DFT results

ScAlN2 (space group R-3m) | the study of doping limits (r2SCAN, against HSE06's band edges) | p-type dopability limit above the valence band edge 0.07 eV | n-type Fermi-level pinning position below the conduction band edge -0.91 eV
chalcopyrite CuBS2 | the study of doping limits (r2SCAN+rVV10, against HSE06's band edges) | p-type dopability limit above the valence band edge -0.81 eV | n-type Fermi-level pinning position below the conduction band edge 1.46 eV
CsScTe2 (space group #166) | the study of doping limits (r2SCAN, against HSE06's band edges) | p-type dopability limit above the valence band edge -0.52 eV | n-type Fermi-level pinning position below the conduction band edge -0.04 eV
Sr3Ag2S4 (space group #186) | the study of doping limits (r2SCAN+rVV10, against HSE06's band edges) | p-type dopability limit above the valence band edge 0.32 eV | n-type Fermi-level pinning position below the conduction band edge 1.01 eV | lesser of the p-type doping limit above EV and the n-type doping limit below EC 0.32 eV
magnesium thiogallate (space group #166) | the study of doping limits (r2SCAN+rVV10, against HSE06's band edges) | p-type dopability limit above the valence band edge 0.68 eV | n-type Fermi-level pinning position below the conduction band edge 0.30 eV | lesser of the p-type doping limit above EV and the n-type doping limit below EC 0.30 eV
Ag2AuIn3O6 (space group #12) | the study of doping limits (r2SCAN+rVV10, against HSE06's band edges) | p-type dopability limit above the valence band edge -0.57 eV | n-type Fermi-level pinning position below the conduction band edge -0.17 eV
Ba2ZnS3 (space group #62) | the study of doping limits (r2SCAN, against HSE06's band edges) | p-type dopability limit above the valence band edge 0.19 eV | n-type Fermi-level pinning position below the conduction band edge 0.16 eV
2H-molybdenum ditelluride (space group #194) | the study of doping limits (r2SCAN+rVV10, against HSE06's band edges) | p-type dopability limit above the valence band edge -1.19 eV | n-type Fermi-level pinning position below the conduction band edge -0.86 eV
MgTe (space group P42/mnm) | the study of doping limits (r2SCAN, against HSE06's band edges) | p-type dopability limit above the valence band edge 0.31 eV | n-type Fermi-level pinning position below the conduction band edge 0.00 eV
ordered MgTe0.25Se0.5S0.25 (space group #25) | the study of doping limits (r2SCAN+rVV10, against HSE06's band edges) | p-type dopability limit above the valence band edge -0.27 eV | n-type Fermi-level pinning position below the conduction band edge -0.41 eV | larger of the n-type and p-type doping limits -0.27 eV
ordered TiRu2Sn0.5Ge0.5 (space group #141) | the study of doping limits (r2SCAN, against HSE06's band edges) | p-type dopability limit above the valence band edge -1.82 eV | n-type Fermi-level pinning position below the conduction band edge 0.31 eV
Cs4La3YSe8 (space group #166) | the study of doping limits (r2SCAN, against HSE06's band edges) | p-type dopability limit above the valence band edge 0.00 eV | n-type Fermi-level pinning position below the conduction band edge -0.58 eV
LiCaSb (space group #62) | the study of doping limits (r2SCAN+rVV10, against HSE06's band edges) | p-type dopability limit above the valence band edge -1.10 eV | n-type Fermi-level pinning position below the conduction band edge -0.39 eV
KInGe4Se9S (space group #5) | the study of doping limits (r2SCAN+rVV10, against HSE06's band edges) | p-type dopability limit above the valence band edge 1.25 eV | n-type Fermi-level pinning position below the conduction band edge 1.03 eV | lesser of the p-type doping limit above EV and the n-type doping limit below EC 1.03 eV
ZnSc2GeS6 (space group #14) | the study of doping limits (r2SCAN, against HSE06's band edges) | p-type dopability limit above the valence band edge 0.91 eV | n-type Fermi-level pinning position below the conduction band edge 0.33 eV | lesser of the p-type doping limit above EV and the n-type doping limit below EC 0.33 eV
InTe (space group P-62c) | the study of doping limits (r2SCAN+rVV10, against HSE06's band edges) | p-type dopability limit above the valence band edge -0.37 eV
Ba2TiO4 (space group I4/mmm) | the study of doping limits (r2SCAN, against HSE06's band edges) | p-type dopability limit above the valence band edge 0.86 eV | n-type Fermi-level pinning position below the conduction band edge -1.23 eV
Al3BC3 (space group P-3c1) | the study of doping limits (r2SCAN, against HSE06's band edges) | p-type dopability limit above the valence band edge 0.14 eV | n-type Fermi-level pinning position below the conduction band edge -0.21 eV | lesser of the p-type doping limit above EV and the n-type doping limit below EC -0.21 eV
CuGa5S8 (space group #111) | the study of doping limits (r2SCAN+rVV10, against HSE06's band edges) | p-type dopability limit above the valence band edge 0.40 eV | n-type Fermi-level pinning position below the conduction band edge 0.76 eV | lesser of the p-type doping limit above EV and the n-type doping limit below EC 0.40 eV
La4O5Se (space group #164) | the study of doping limits (r2SCAN, against HSE06's band edges) | p-type dopability limit above the valence band edge 0.09 eV | n-type Fermi-level pinning position below the conduction band edge -0.23 eV
Ga2ZrSn4O13 (space group #10) | the study of doping limits (r2SCAN, against HSE06's band edges) | p-type dopability limit above the valence band edge 2.51 eV
Cs2As3 (space group #70) | the study of doping limits (r2SCAN, against HSE06's band edges) | p-type dopability limit above the valence band edge -0.27 eV | n-type Fermi-level pinning position below the conduction band edge -0.44 eV
Ga2SbP (space group I-42d) | the study of doping limits (r2SCAN+rVV10, against HSE06's band edges) | p-type dopability limit above the valence band edge -0.84 eV | n-type Fermi-level pinning position below the conduction band edge 0.12 eV
ordered CdTe0.5Se0.25S0.25 (space group #82) | the study of doping limits (r2SCAN, against HSE06's band edges) | p-type dopability limit above the valence band edge -0.15 eV | n-type Fermi-level pinning position below the conduction band edge -0.71 eV